Computed values

* o-Hf$_{0.5}$Zr$_{0.5}$O$_2$(100)/a-SiO$_2$ heterostructure, O vacancy with 2 Al in place of Hf and Zr beside it (charge +2; 1.2 Å into the orthorhombic Hf0.5Zr0.5O2 from the interface; nearest its centre are O at 1.2 Å, Al at 1.7 Å and Al at 1.9 Å) in a stack: PBEsol on HSE06 geometries (remark: atoms' shifts narrowly missed their lab check; one small model of the interface; the alloy is an ordered stand-in) initial-state Si 2p binding energy shift due to the defect, for a single atom 3.5 Å from the defect centre 0.49 eV, initial-state O 1s binding energy shift due to the defect, for a single atom 3.7 Å from the defect centre 3.04 eV, initial-state Si 2p binding energy shift due to the defect, for a single atom 3.8 Å from the defect centre 0.38 eV, initial-state O 1s binding energy shift due to the defect, for a single atom 3.9 Å from the defect centre 0.39 eV, initial-state O 1s binding energy shift due to the defect, for a single atom 4.4 Å from the defect centre 2.76 eV, initial-state Si 2p binding energy shift due to the defect, for a single atom 4.5 Å from the defect centre 0.60 eV
* α-cristobalite SiO2(101) with 4.9 single silanols per nm², band of the bend of OH bonded to Ge (the higher in wavenumber of 2 such; one mode per cell) at the reacting site after the step Ge-O-H* + Hf(NMe2)4 → Ge-O-Hf(NMe2)3* + HNMe2 (earlier: GeCl4 binds at O-H and loses Cl as HCl, then H2O replaces the grafted group's Cl with OH, releasing HCl (three times)), 1.6 nm² cell: r²SCAN+rVV10 (remark: the product may have lower forms) relative contribution of the named vibration to the band 77 %
* reaction Cu(P(CH3)3)(Cp)* → Cu(Cp)* + P(CH3)3* on Al/Cu-terminated θ-CuAl2(101): harmonic transition-state theory on RPBE//rev-vdW-DF2 log10 k$_b$ (s⁻¹ per site, unit coverages) at 300 °C 3.4, log10 of the reactive sticking coefficient at 300 °C -7.4
* SiHCl$_3$(ads) on TaSi$_2$(10$\bar{1}$2) with Si termination and a precoverage of 7.9 Si/nm², simulation cell of 1.53 nm² in the surface plane: rev-vdW-DF2 (remark: this method missed its lab check on clean surfaces) adsorption energy E$_{ads}$ (negative = bound) -0.49 eV
* V_O near the amorphous-Al$_2$O$_3$/ZnO(11$\bar{2}$0) interface, 5.3 Å deep in the a-Al$_2$O$_3$ layer measured from interface 2, bonded to 3 Al: TASK (remark: one site in one model; a metastable level in HSE06; the same calculation in HSE06 missed its lab check) E(+1/0) − E$_V$, with E$_V$ of ZnO 1.94 eV
* initially bare cubic TaN(100), then modified (added O: 1.3 per nm²), recoil ejection of O from the surface, kick along the outward normal to the O atom, which has 1 O-Ta bond to the surface and is outermost, 0.77 nm² cell at 0 K: PBEsol on r²SCAN geometries (remark: not checked against measurements) ΔE for removal of neutral O to infinity (all atoms frozen) 9.29 eV
* amorphous In-Ga-O with In:Ga = 3:1, O atom (bonded to 1 In and 2 Ga; 2.32 Å from the defect) at interstitial H (charge -1; as H on metal; nearest metals In at 1.8 Å, In at 2.3 Å, Ga at 2.4 Å, Ga at 2.6 Å and Ga at 2.9 Å): LAK on r²SCAN geometries (remark: such values missed their lab check; a learned potential made the glass; it may ionize in a larger cell; usually not the lowest form at this charge) ¹⁷O quadrupolar coupling constant C_Q 5.47 MHz
* near-interface Si vacancy in Si$_2$N$_2$O/Si(001), 9.0 Å into Si from interface 2, 4-fold Si-coordinated site: TASK (remark: one site in one model; a nearby site is lower; a lower state of another sort isn't counted; the defect moves or rebonds away from this site; a broken-symmetry spin state; the same calculation in HSE06 missed its lab check) effective U for charge state 0 0.53 eV
* reduced-density amorphous InGaZnO$_4$ (ρ = 4.75 g cm⁻³), In atom (bonded to 5 O; 3.78 Å from the defect) at interstitial H (charge -1; as a hydroxyl; nearest metals In at 2.5 Å, Zn at 2.7 Å, Zn at 2.7 Å, In at 3.6 Å and Ga at 3.6 Å): DFT-r2SCAN (remark: such values missed their lab check, which had only other elements; a learned potential made the glass; metals trap two of the electrons, and in HSE06 such forms are almost never as stable as charge +1; the sign means little, as η is near 1) ¹¹⁵In NMR quadrupolar coupling parameter C_Q -261 MHz, quadrupole asymmetry parameter η 1
* F⁻-induced Si-Ge bond rupture with NH$_4$⁺ present in the SiH$_2$(GeH$_3$)-GeH$_3$ cluster model of SiGe in aqueous media, 1 M pre-complexed etchant, +3 explicit H2O, associative route: ωB97M-V/C-PCM//B3LYP-D4 (remark: this method missed its lab check; no saddle was found, so a constrained structure stands in for it; in ωB97M-V/SMD it lies below a neighboring minimum, so is no barrier from that side) Gibbs free energy change ΔG on going from the separated reactants to the second TS (Si–Ge scission) at 25 °C 69.8 kJ/mol
* β-phase Si$_3$N$_4$(0001) at coverages of 6.0 NH$_2$ nm⁻² and 6.0 NH nm⁻², reaction N-SiBr3* + NH3 → N-SiBr2(NH2)* + HBr (co-reactant's ligand exchange; following N-H* + SiBr4 → N-SiBr3* + HBr; the grafted Si is bonded to one NH of the surface), periodic cell with a 1.50 nm² cross section: HSE06-D3(BJ)//r²SCAN+rVV10 (remark: not checked against measurements) adsorption energy E$_{ads}$ of the reactant (negative = exothermic) -0.40 eV, net energy change from isolated reactants to isolated products 0.34 eV, reaction energy at the best site found, after byproduct desorption and relative to the separated reactants 0.28 eV, relative energy of the adsorbed product state before desorption (separated reactants = 0) -0.05 eV, desorption energy of the gas-phase product 0.39 eV
* amorphous In-Zn-O with In:Zn = 1:2, O atom (bonded to 2 In and 2 Zn; 3.60 Å from the defect) at interstitial H (charge +1; as a hydroxyl; nearest metals Zn at 2.5 Å, Zn at 2.6 Å, Zn at 2.6 Å, Zn at 2.7 Å and Zn at 2.9 Å): LAK on r²SCAN geometries (remark: such values missed their lab check; a learned potential made the glass) ¹⁷O quadrupolar coupling constant C_Q 2.23 MHz
* gaseous SiFBr2, name: dibromofluorosilyl radical: G0W0@ωB97X-D3(BJ)//ωB97X-D3(BJ) (remark: not checked against measurements) binding energy of occupied level 13, counted from the highest, with levels of like energy grouped 25.2 eV, binding energy of occupied level 14, counted from the highest, with levels of like energy grouped 37.8 eV
* bare Al(111), ordered monolayer of the phosphonic acid C4H11O3P (R-PO(OH)2 → RPO3* + H2, R = butyl), 4.15 molecules per nm², 2 per cell: BEEF-vdW on rev-vdW-DF2 geometries (remark: this kind of calculation missed its lab check; such changes were mostly too negative; a thicker slab binds a little more weakly) work function shift ΔΦ on coating -1.02 eV
* amorphous In-Zn oxide (In:Zn = 1:1), O atom (bonded to 2 In and 2 Zn at 1.99 to 2.20 Å), defect-free, quenched sample 5: LAK on r²SCAN geometries (remark: such values missed their lab check; a learned potential made the glass) ¹⁷O quadrupolar coupling constant C_Q -3.06 MHz
* bare rutile SnO2(110), ordered monolayer of the phosphonic acid C11H23O3P (R-PO(OH)2 → RPO3H* + H*, R = undec-10-enyl, H* on a surface anion), 2.33 molecules per nm², 1 per cell: BEEF-vdW on rev-vdW-DF2 geometries (remark: not checked against measurements; sensitive to the slab's thickness; protons moved, so the layer isn't quite the equation's product) reaction energy per molecule relative to the uncoated surface and gas-phase molecules (negative = favorable) -3.74 eV
* β-Ga$_2$O$_3$, lithium-hafnium pair (Li$_\text{Ga}$–Hf$_\text{Ga}$), most stable configuration of each charge state: DFT-HSE06 (remark: not checked against measurements) formation energy change ΔE$_{form}$ at the VBM for defect charge -1 and a -1.5% hydrostatic change in cell volume 177 meV, formation energy change ΔE$_{form}$ at the VBM for defect charge -1 and a +1.5% hydrostatic change in cell volume -183 meV, change in defect formation energy at -2% biaxial strain in the (001) plane for charge state -1, with the Fermi level at the VBM 260 meV, change in defect formation energy at +2% biaxial strain in the (001) plane for charge state -1, with the Fermi level at the VBM -428 meV, strain-induced shift in formation energy for charge state q = -1 with E$_F$ at the valence band maximum, uniaxial stress along [100], ε = -1% 40 meV, strain-induced shift in formation energy for charge state q = -1 with E$_F$ at the valence band maximum, uniaxial stress along [100], ε = +1% -43 meV
* monoclinic ZrO$_2$ (space group P2$_1$/c), manganese substitutional on zirconium (Mn$_\text{Zr}$), total magnetic moment 4 μB for q = -1 and 5 μB for q = -2: r²SCAN + one-dimensional multiphonon theory with HSE06 coupling (remark: from an extrapolated curve; such values missed their lab check badly, and real capture can be far faster) electron capture cross section by direct multiphonon emission at room temperature for the defect in charge state -1 5.2e-18 cm²
* BeO (space group P63mc), wurtzite structure, in shear on (10-10) along [-12-10], other stresses relaxed: DFT-r2SCAN E$_{strain}$ at shear strain γ = 1.4% 0.7 meV/atom, E$_{strain}$ at shear strain γ = 3.5% 4.3 meV/atom, E$_{strain}$ at shear strain γ = 7% 17.1 meV/atom, E$_{strain}$ at shear strain γ = 10.5% 37.8 meV/atom, E$_{strain}$ at shear strain γ = 14% 65.5 meV/atom, E$_{strain}$ at shear strain γ = 17.5% 98.9 meV/atom
* gaseous TiCl(OMe)3, name: chlorotrimethoxotitanium: binary-encounter-Bethe (BEB) theory on G0W0 levels//ωB97X-D3(BJ) (remark: not checked against measurements) maximum total ionisation cross section by electron impact 21.5 Å², energy of the electron-impact ionisation cross-section maximum 80 eV
* rutile GeO2 (space group P42/mnm), Au on Ge's site, charge -1, spin 1, about D2h symmetry, nucleus: Ge with 6 O at 1.82 to 1.94 Å, 2.92 Å from the atom with the most spin, mean of 2 alike: DFT-HSE06 (remark: the isotropic part lacks core polarization) smallest-magnitude principal value of the ⁷³Ge hyperfine tensor 4.43 MHz, germanium-73 hyperfine tensor eigenvalue with the middle absolute value 4.61 MHz, largest-magnitude principal value of the ⁷³Ge hyperfine tensor 4.72 MHz
* wurtzite GaN, sulfur-iron pair (S$_\text{N}$–Fe$_\text{Ga}$), charge +1, spin 5/2, about C3v symmetry, nucleus: Ga with 4 N at 1.93 to 1.96 Å, 2.92 Å from the atom with the most spin, mean of 3 alike: r²SCAN on HSE06 geometries (remark: the isotropic part lacks core polarization; in a test radical the isotropic part was over 25% off the all-electron value) A$_{iso}$(⁶⁹Ga) 6.42 MHz, Ga-69 dipolar hyperfine constant A$_{dip}$ (A∥ = A$_{iso}$ + 2A_dip) 1.14 MHz
* 4H-SiC, scandium-scandium pair (Sc$_\text{Si}$–Sc$_\text{Si}$), Si(k) and Si(k) sites, total magnetization 0 μ_B (q = 0) and 1 μ_B (q = -1), metastable structure at q = -1: DFT-HSE06 (remark: the spin is unsure; may be a broken-symmetry spin state) mass-weighted atomic displacement between the relaxed 0 and -1 charge states 1.09 amu^½ Å, maximum atomic displacement between charge states 0 and -1 0.14 angstrom
* baddeleyite-type HfO$_2$, tin-silicon pair (Sn$_\text{Hf}$–Si$_\text{Hf}$), charge +1, spin 1/2, about C1 symmetry, nucleus: Hf with 7 O at 2.02 to 2.31 Å, 2.14 Å from the atom with the most spin: DFT-HSE06 (remark: the isotropic part lacks core polarization) ¹⁷⁷Hf Fermi contact hyperfine interaction -14.1 MHz, ¹⁷⁷Hf dipolar HFC A$_{dip}$ (A∥ = A$_{iso}$ + 2A_dip) -0.33 MHz
* SnS-type monolayer of SnGeS$_2$ (Ge and S above, Sn and S below), zero polar displacement, clamped to the polar-phase cell: r²SCAN+rVV10 (remark: not checked against measurements) E − E$_{polar}$ 497.21 meV per 4-atom cell
* freestanding AlN thin film with (10$\bar{1}$0) orientation and 6 cation layers derived from the wurtzite structure (P63mc), 3×2 lateral cell (92 Å²), no adsorbates, 1 substitutional Y at Al sites, dopants in the subsurface cation layer: r²SCAN+rVV10 (remark: not checked against measurements; the k-mesh can miss a band edge) IE (dopant-side face) 5.60 eV, far-side ionization potential (IP) 5.85 eV, surface electron affinity on the side of the slab closer to the dopants 2.61 eV, electron affinity χ on the far side of the film 2.87 eV, calculated band-gap energy (counting any surface states) 3.0 eV
* monolayer WSe$_2$ capped with amorphous HfO$_2$, Hf atom (bonded to 7 O at 2.02 to 2.29 Å; 2.1 Å from the defect's centre; 2.3 Å into the amorphous HfO2 from the interface) at an O dangling bond (backed by one Hf) (charge +1; 0.3 Å into the amorphous HfO2 from the interface) in a stack: r²SCAN ΔSCF on HSE06+D3(BJ) geometries (remark: atoms' shifts narrowly missed their lab check; one small model of the interface; includes a wider rearrangement of the stack; atoms move off their sites; the frozen core made Hf's shifts 21% too large in test molecules) Hf 4f binding energy shift relative to the average inside the defect-free amorphous HfO$_2$ 0.57 eV
* extra hydrogen atom in an interstitial position near the boundary between Al$_2$O$_3$ (amorphous) and In$_2$O$_3$(001) (bixbyite), 2.6 Å into the bixbyite In2O3 from interface 2, bonded to 1 O at charge +1, bonded to 1 Al + 1 In at charge -1: DFT-HSE06 (remark: one site in one model; one charge is only metastable; not converged with the cell's size; its depth differs with its charge; this method missed its lab check; includes rebonding) ΔQ between the relaxed geometries of charge states +1 and -1 18.1 amu^½ Å
* α-Al$_2$O$_3$, molybdenum interstitial (Mo$_\text{i}$), total magnetic moment 3 μB for q = +3 and 2 μB for q = +2: DD-r²SCAN (remark: the same atoms are lower as another defect; such values missed their lab check) free-to-bound emission linewidth at 0 K (electron capture in charge state +3) 0.77 eV, FWHM at 0 K of the luminescence from hole capture by a centre of charge +2 0.75 eV
* Pt substituting for Ti in amorphous TiB$_2$, mean of the per-site values: DFT-r2SCAN (remark: a learned potential made the glass) q$_{Bader}$(Pt) -0.70 e, Bader volume of Pt 18.2 Å3, local moment on the Pt atom 0 μB, nearest-neighbour distance from Pt 2.19 angstrom
* amorphous indium gallium zinc oxide with an atomic ratio of In:Ga:Zn = 2:3:1, O atom (bonded to 2 In, 1 Ga and 1 Zn; 3.04 Å from the defect) at an O vacancy holding one H (charge -1; as H on metal; the missing O was bonded to 2 In, 1 Ga and 1 Zn; nearest metals In at 1.7 Å, Zn at 2.2 Å, Ga at 2.3 Å, In at 3.1 Å and Ga at 3.4 Å): DFT-r2SCAN (remark: not checked against measurements; a learned potential made the glass; it may ionize in a larger cell; metals trap two of the electrons, and in HSE06 such forms are almost never as stable as charge +1; without the cell's charged background, about 0.2 eV higher per unit of positive charge; with the core hole its sign may differ) O 1s binding energy shift in the initial-state approximation, relative to the O mean in the pristine film -0.04 eV, O 1s binding energy shift in the initial-state approximation, relative to the same atom without the defect 0.10 eV
* a free-standing (0001) film of 7 cation layers cut from wurtzite (P63mc) AlN, 2×2 cell, with 3 × (OH⁻ added on the positive face and H⁺ added on the negative face), doped with 1 Sc for Al per 33 Å² cell, dopants in the middle layers: one-shot HSE06 on r²SCAN+rVV10 orbitals and geometries (remark: not checked against measurements) solution energy (taking up rock-salt ScN and giving off wurtzite AlN) 1.425 eV per Sc